Q: What does GGA-PBEsol give for ScGaCo2 (space group I4/mmm)?
A: The DOS within ~0.4 eV of E$_{F}$ is 0.443 states/eV per atom and the frequency of the highest optical mode at Γ in the computed cell is 301.7 cm-1.

Task: estimate the DFT-LDA result for B$_{4}$N$_{2}$AsP (space group Pm).
Answer: DOS within ~0.4 eV of E$_{F}$ 0.030 states/eV per atom

Q: What does r²SCAN give for Pt$_{4}$InSn$_{7}$ (space group P-43m) (remark: doubtful)?
A: The DOS within ~0.4 eV of E$_{F}$ is 0.343 states/eV per atom and the ΔE$_{mix}$ vs. Fm-3m PtSn$_{2}$ and Fm-3m PtIn$_{2}$ is -22.64 meV per atom.

Q: What does PBEsol+SOC give for SnGe7C4 (space group P3m1)?
A: The DOS within ~0.4 eV of E$_{F}$ is 0.157 states/eV per atom.

Task: estimate the DFT-LDA result for MnIr$_{5}$ (space group P2/m).
Answer: DOS within ~0.4 eV of E$_{F}$ 0.955 states/eV per atom, spin polarization P close to the Fermi level 17.61 % and maximum local spin moment 2.432 Bohr magnetons

Q: What does r²SCAN give for ZnAg3Zr4Bi4 (space group I4mm)?
A: The DOS within ~0.4 eV of E$_{F}$ is 0.736 states/eV per atom.

Q: What does HSE give for Co$_{3}$RuAl$_{2}$ (space group P4mm)?
A: The DOS within ~0.4 eV of E$_{F}$ is 0.389 states/eV per atom, the spin polarization P close to the Fermi level is -35.33 % and the maximum local spin moment is 2.120 Bohr magnetons.

Q: What does HSE give for Ni3PdSi8 (space group Pm-3m)?
A: The DOS within ~0.4 eV of E$_{F}$ is 0.226 states/eV per atom and the ΔE$_{mix}$ vs. Fm-3m NiSi$_{2}$ and Fm-3m PdSi$_{2}$ is 16.36 meV per atom.

Q: What does SCAN+rVV10 give for Li$_{3}$HfZr$_{2}$Se$_{6}$ (space group P-31m)?
A: The DOS within ~0.4 eV of E$_{F}$ is 0.383 states/eV per atom and the ΔE$_{mix}$ vs. P-3m1 LiZrSe$_{2}$ and P-3m1 LiHfSe$_{2}$ is -1.197 meV per atom.

Q: What does r²SCAN give for Ti$_{2}$O$_{3}$ (space group C2/m)?
A: The DOS within ~0.4 eV of E$_{F}$ is 0.511 states/eV per atom.

Q: What does SCAN give for Ti$_{3}$WCo$_{2}$ (space group P4/mmm)?
A: The DOS within ~0.4 eV of E$_{F}$ is 0.887 states/eV per atom.

Q: What does PBEsol+SOC give for FePd2Cu (space group Fmmm)?
A: The DOS within ~0.4 eV of E$_{F}$ is 0.628 states/eV per atom, the maximum local spin moment is 3.170 Bohr magnetons and the largest orbital moment magnitude on any atom is 0.085 Bohr magnetons.

Q: What does DFT-LDA give for SrCuO$_{2}$ (space group Cmmm)?
A: The DOS within ~0.4 eV of E$_{F}$ is 0.237 states/eV per atom.

Task: estimate the GGA-PBEsol result for Mg$_{3}$Y$_{6}$Al$_{2}$In (space group Immm) (under +1.5% shear between [010] and [001]).
Answer: DOS within ~0.4 eV of E$_{F}$ 0.631 states/eV per atom, strain energy 1.059 meV per atom and τ$_{shear}$ 0.913 GPa

Task: estimate the DFT-LDA result for Hf$_{4}$TaW$_{3}$Si$_{4}$ (space group I-42m) (under biaxial strain of -1.5% in the (001) plane) (remark: doubtful).
Answer: DOS within ~0.4 eV of E$_{F}$ 0.467 states/eV per atom

Q: What does r2SCAN-L give for ordered RuAl$_{0.5}$Ga$_{0.5}$ (space group P4/mmm)?
A: The DOS within ~0.4 eV of E$_{F}$ is 0.817 states/eV per atom and the ΔE$_{mix}$ vs. Pm-3m RuAl and Pm-3m RuGa is -3.860 meV per atom.